Task: estimate the r2SCAN with HSE06 band edges result for the ZrW₂–AlAs(001) interface (remark: this method failed its lab check).
Answer: electron barrier 0.74 eV and hole barrier 1.25 eV

Q: What does r2SCAN with hybrid band edges give for amorphous Hf0.8La0.2O1.9 on Si3Ge (remark: a learned potential made the glass; this method failed its lab check)?
A: The electron barrier is 1.893 eV and the hole barrier is 3.417 eV.

Q: What does r2SCAN+rVV10 with HSE06 band edges give for a NiTe₂ contact to 1L WSSe (Se side down) (remark: this method failed a lab check: a barrier's change between two contacts, against spectra)?
A: The electron barrier is 1.228 eV and the hole barrier is 0.702 eV.

Q: What does r2SCAN with HSE06 band edges give for the Tb–CdSe(101̄0) interface (remark: this method failed a lab check: a barrier's change between two contacts on one III–V crystal; this method failed a lab check: a barrier's change between two nitrides or other such compounds on Si or Ge; 4f levels left out)?
A: The electron barrier is -0.32 eV and the hole barrier is 1.73 eV.